Q: What does HSE06-D3(BJ)//r²SCAN+rVV10 give for the etch step (*C)3Si(OH) + HBr(g) → (*C)2SiBr(OH) + *CH (HBr breaking the Si-C back bond) on (0001)-oriented 4H-SiC whose topmost Si atoms each carry one OH (in-plane cell area of 0.98 nm²) (remark: not checked against measurements; on the hexagonally stacked one of this polytype's two terraces)?
A: The energy change on adsorption of the intact reactant (negative if bound) is -0.33 eV and the reaction energy from separated reactants to product is 2.97 eV.

Q: What does r²SCAN+rVV10 give for the reaction Mo(CO)6 → Mo(CO)5* + CO (neutral ligand's displacement) on silanol-terminated SiO₂(101) in the α-cristobalite structure, α_OH = 4.9 OH/nm² (single silanols only) (surface supercell of 1.63 nm²) (remark: not checked against measurements)?
A: The energy of adsorption before reaction, with negative values for bound states is -0.55 eV, the net reaction energy including product desorption, from separated reactants to separated products is 0.44 eV, the reaction energy excluding product desorption (separated reactants to adsorbed products) is 0.25 eV and the desorption energy of the gas-phase product is 0.19 eV.

Task: estimate the RPBE//r²SCAN+rVV10 result for the etch step *Hf + *OH + HF(g) → *Hf-F + H2O(g) (HF turning OH into H2O) on hydroxylated (-111) facet of monoclinic HfO₂ carrying 2.3 terminal OH per nm², 2.3 bridging OH per nm² and 2.3 H₂O per nm² (cell area 1.31 nm²) (remark: not checked against measurements).
Answer: energy of adsorption before the reaction step (negative if bound) -0.47 eV, reaction energy ΔE = E(separated products) − E(separated reactants) -0.51 eV, ΔE (separated reactants → separated products, best site) -0.57 eV and E(adsorbed products) − E(separated reactants) -0.89 eV

Task: estimate the r²SCAN+rVV10 result for the etch step (*Si)2SiCl2 + HCl(g) → (*Si)SiCl3 + *SiH (HCl breaking the Si-Si back bond; once the site has reacted with 1 Cl2) on Cl-terminated Si(100)-(2×1), one Cl per dimer atom (cell area 1.18 nm²) (remark: not checked against measurements; includes the strain of a crowded layer).
Answer: energy of adsorption before the reaction step (negative if bound) -0.18 eV and reaction energy from the separated reactants to the product -1.19 eV

Q: What does ωB97M-V//r²SCAN+rVV10 give for the reaction O-H* + HfCl4 → O-HfCl3* + HCl (first ligand exchange) on hydroxylated monoclinic ZrO2(-111), with 4.5 bridging OH per nm² (1.33 nm² cell) (remark: not checked against measurements; a more strongly bound state lies off this path)?
A: The energy of adsorption before reaction, with negative values for bound states is -3.40 eV.

Q: What does RPBE//r²SCAN+rVV10 give for the reaction AsH3(g) → AsH2* + H* (dissociative adsorption; AsH2 goes to the In atom and H to the P atom) at two bonded surface atoms (bare In and bare P) on pristine InP(110) (simulation cell of area 1.47 nm²) (remark: not checked against measurements)?
A: The energy change on reactant adsorption (adsorbed minus separated) is -0.10 eV and the reaction energy relative to the separated reactants is -0.46 eV.

Task: estimate the HSE06-D3(BJ)//r²SCAN+rVV10 result for the reaction PH3(g) → PH2* + H* (dissociative adsorption; PH2 goes to the Ge rest atom and H to the Ge adatom) at an adatom and the nearest rest atom (bare Ge and bare Ge) on clean Ge(111)-2x2, adatom model (surface supercell of 1.66 nm²) (remark: not checked against measurements).
Answer: energy of adsorption before reaction, with negative values for bound states -0.42 eV and reaction energy relative to the separated reactants -1.12 eV

Task: estimate the r²SCAN+rVV10 result for the reaction N-SiH2Cl* + NH2 → N-SiHCl* + NH3 (hydrogen abstraction by a radical; following N-H* + SiH2Cl2 → N-SiH2Cl* + HCl; the grafted Si is bonded to one NH of the surface) on β-Si₃N₄(0001) with respective NH₂ and NH surface densities of 6.0 and 6.0 nm⁻² (simulation cell of area 1.50 nm²) (remark: not checked against measurements; no other adsorption site was searched).
Answer: energy change on reactant adsorption (adsorbed minus separated) -0.23 eV